HSE06-D3(BJ)//r2SCAN+rVV10 predicts that the reaction O-H* + Si2Cl6 → O-Si(SiCl3)Cl2* + HCl (first ligand exchange; SiCl3 = trichlorosilyl) on OH/H-terminated Si(100)-(2×1) (one of each per dimer, all OH on the same side of the dimer row) (computational cell spanning 1.18 nm^2) (remark: its k-points omit Γ, so the gap may be too wide) has a position of the reacted slab's lowest empty electronic state relative to E_vac after release of any product gas of -3.49 eV.
r2SCAN+rVV10 gives the etch step (*Ge)(*GeH)2Ge• + C2F6(g) → (*Ge)(*GeH)2GeF + CF3(CF2)(g) (the dangling bond taking F from C2F6) on Ge(110) with a monolayer of H (one on each outermost Ge atom) (lateral cell size: 1.36 nm²) (remark: its k-points omit Γ, so the gap may be too wide) a bottom of the slab's unoccupied states relative to vacuum at the end of the step, with any evolved gas removed of -3.05 eV.
HSE06-D3(BJ)//r2SCAN+rVV10 gives the reaction CH4(g) + H* → CH3* + H2(g) (exchange with a surface group; the two bonds swap partners) at a surface Si atom on hydrogen-covered (11-20) surface of 4H-SiC (computational cell spanning 1.07 nm^2) (remark: its k-points omit Γ, so the gap may be too wide) a position of the reacted slab's lowest empty electronic state relative to E_vac after release of any product gas of -1.36 eV.
HSE06-D3(BJ)//r2SCAN+rVV10 gives the reaction N-Zr(C5H5)(NH2)2* + NH3 → N-Zr(NH2)3* + CpH (co-reactant's ligand exchange; following N-H* + ZrCp(NMe2)3 → N-Zr(C5H5)(NMe2)2* + HNMe2 and then N-Zr(C5H5)(NMe2)2* + NH3 → N-Zr(C5H5)(NH2)(NMe2)* + HNMe2 and then N-Zr(C5H5)(NH2)(NMe2)* + NH3 → N-Zr(C5H5)(NH2)2* + HNMe2; the grafted Zr is bonded to one NH of the surface) on β-Si3N4(0001) with 6.0 NH2 and 6.0 NH per nm² (1.50 nm² cell) a position of the reacted slab's lowest empty electronic state relative to E_vac after release of any product gas of -0.90 eV.
HSE06-D3(BJ)//r2SCAN+rVV10 gives the reaction Ta-O-H* + AlMe3 → Ta-O-AlMe2* + CH4 (next cycle's ligand exchange; following O-H* + TaCl5 → O-TaCl4* + HCl and then O-TaCl4* + H2O → O-TaCl3(OH)* + HCl and then O-TaCl3(OH)* + H2O → O-TaCl2(OH)2* + HCl and then O-TaCl2(OH)2* + H2O → O-TaCl(OH)3* + HCl and then O-TaCl(OH)3* + H2O → O-Ta(OH)4* + HCl; the grafted Ta is bonded to one O and one OH of the surface) on (101)-oriented alpha-cristobalite SiO2 with a silanol number of 4.9 OH/nm2 (all single silanols) (computational cell spanning 1.63 nm^2) a position of the reacted slab's lowest empty electronic state relative to E_vac after release of any product gas of -1.93 eV.
r2SCAN+rVV10 predicts that the etch step (*Ge)(*Si)(*SiH)Ge(OH) + H2O(g) + H2O(g) → (*Si)(*SiH)Ge(OH)2 + *GeH + H2O(g) (H2O breaking the Ge-Ge back bond, with a second H2O as the proton's relay) on Si0.5Ge0.5(100)-(2×1), with one H on each dimer atom (at the Ge that starts bonded to O at 1.81, Si at 2.40, Si at 2.47 and Ge at 2.45 Å, whose 2.45 Å bond breaks, 1.22 nm² cell) (remark: its k-points omit Γ, so the gap may be too wide; one random arrangement of the alloy) has a bottom of the slab's unoccupied states relative to vacuum at the end of the step, with any evolved gas removed of -3.43 eV.